Simulation summary

DFT (r2SCAN) run on Hf4FeNi (space group I422) (remark: metallic, and in good metals electrons carry most of the heat) finished: B/G ratio = 4.39, longitudinal wave velocity = 3.59 km/s, S-wave velocity VS = 1.50 km/s, average speed of sound = 1.70 km/s, Debye temperature = 193 K, glass limit of κ_lat = 0.53 W/mK
DFT (r2SCAN) run on CSc8Se3Te4 (space group R-3m, no. 166) (remark: metallic, and in good metals electrons carry most of the heat) finished: B/G ratio = 1.56, longitudinal wave velocity = 5.30 km/s, S-wave velocity VS = 3.12 km/s, average speed of sound = 3.45 km/s, Debye temperature = 368 K, glass limit of κ_lat = 0.82 W/mK
DFT (r2SCAN) run on Zr-Ni-Pd compound ZrNi4Pd (space group F-43m, no. 216) (remark: metallic, and in good metals electrons carry most of the heat) finished: B/G ratio = 2.08, longitudinal wave velocity = 5.93 km/s, S-wave velocity VS = 3.21 km/s, average speed of sound = 3.58 km/s, Debye temperature = 456 K, glass limit of κ_lat = 1.3 W/mK
DFT (r2SCAN) run on CdLi2O4Si (space group Pmn21, no. 31) finished: B/G ratio = 2.10, longitudinal wave velocity = 5.95 km/s, S-wave velocity VS = 3.21 km/s, average speed of sound = 3.58 km/s, Debye temperature = 481 K, glass limit of κ_lat = 1.4 W/mK